Simulation summary

With DD-RSH-CAM, we obtain for Si(Sb) in BiSbTe3 (space group P2/m, no. 10) (atomically ordered alloy) (remark: a charge may not be stable; a further charge may be stable; this method missed its lab check) a maximum stable charge state of 1 e and a lowest charge state that is stable of -1 e. With RPBE, we obtain for the H interstitial at the Al-terminated θ-CuAl2(001)–Ta-terminated WC-type TaN(0001) coincidence interphase boundary (one solute per 1.08 nm² of interface, lattice-matched at 3:15 surface cells with a 15° twist, mismatch strain of 0.1% and -3.7% taken up by TaN) (remark: the same calculation in r2SCAN missed its lab check; an idealized interface, with no sites tried inside the TaN; the conductor would break within itself first; the fracture surfaces are metastable) a ΔW_sep per solute atom (Rice-Wang), solute on the CuAl2 fracture surface, negative for embrittlement of -0.33 eV. Calculations on the elementary step Si3H8* → SiH3SiHSiH3* + H* on TaSi2(10-12) (Si termination) with CH3O pre-adsorbed at 7.9 per nm² (in-plane cell area 1.53 nm²) with rev-vdW-DF2 (remark: this method missed its lab check on clean surfaces' barriers; the layer has a lower arrangement that the search missed; the surface itself rearranges; counts from the reactant's rearranged layer; the top may be too high, as its layer is in a higher form than the reactant's; the search may have missed a lower arrangement of the layer; may include a further rebuilding of the surface; getting through the layer probably has a higher barrier; only an estimate, as no saddle converged; it binds differently on the clean surface; further bonds break past the saddle) yield a transition-state destabilization relative to the clean surface, both energies referenced to the gas (positive = less stable) of 1.98 eV. Calculations on an O atom (bonded to 4 Zn; 2.60 Å from the defect) at interstitial H (charge -1; as H on metal; nearest metals Zn at 1.7 Å, In at 1.9 Å, Zn at 2.7 Å, Zn at 2.8 Å and Zn at 3.0 Å) in In-Zn-O in the amorphous phase (In:Zn at. ratio 1:5) with DFT-r2SCAN (remark: not checked against measurements; a learned potential made the glass; usually not the lowest form at this charge; includes a lasting rearrangement of the glass; without the cell's charged background, about 0.2 eV higher per unit of positive charge; with the core hole its sign may differ) yield an O 1s BE shift (initial state only) vs. mean O BE of the defect-free film of -0.15 eV and an O 1s binding energy shift in the initial-state approximation, relative to the same atom without the defect of -0.03 eV.